Task: estimate the HSE06+BSE result for C2H6N10S2 (P-1).
Answer: lowest direct exciton binding energy 1.343 eV and photon energy of the first optically allowed exciton resonance 2.174 eV

Q: What does r2SCAN+rVV10 give for orthorhombic SrCuO2 (under uniaxial strain of -2% in the [010] direction)?
A: The volume per atom is 13.2 Å³/atom.

Task: estimate the PBEsol result for AgScPt2Ga2 (P-3m1).
Answer: density of states within about 0.2 eV of the Fermi energy 0.368 states/eV per atom

Q: What does r2SCAN give for Cr5Se4 (#87) (remark: doubtful: a missing or small moment may come from starting with too little spin, or none)?
A: The density of states within about 0.2 eV of the Fermi energy is 0.375 states/eV per atom.

Task: estimate the rev-vdW-DF2 result for PdO2F2 (P-1) (+2.4% biaxial strain in the (100) plane, other dimensions held).
Answer: E_strain 3.693 meV/atom and mean in-plane stress (negative in compression) 2.601 GPa

Q: What does PBEsol give for Na2Nb2Se3S (#156) (remark: doubtful)?
A: The mean electronic dielectric constant ε∞ is 11.95 and the directionally averaged long-wavelength refractive index is 3.456.

Task: estimate the PBEsol result for Be2Mg3Se2Te3 (#160) ((0001)-plane biaxial strain: +2%).
Answer: electron band mass 0.22 m_0

Task: estimate the LDA+U+SOC result for EuMg5 (#191).
Answer: magnetic moment per atom 1.20 μB/atom

Q: What does LDA give for Ag2CuAl4 (#160) (remark: doubtful)?
A: The density of states within about 0.2 eV of the Fermi energy is 0.287 states/eV per atom.

Q: What does PET-OMat-S (machine-learned potential) give for HfZrW2Si4 (#47)?
A: The lowest zone-center optical phonon frequency (negative if imaginary) is -144.8 cm^-1.

Task: estimate the PET-OMat-S (machine-learned potential) result for YSc3Pd8Cu4 (Immm) (-0.75% uniaxial strain along [001]).
Answer: volume per atom 15.9 Å³/atom

Q: What does LDA give for Hf4TiCr (#38) (remark: doubtful: it includes the strain energy of another functional's geometry)?
A: The formation energy per atom is 0.14 eV/atom.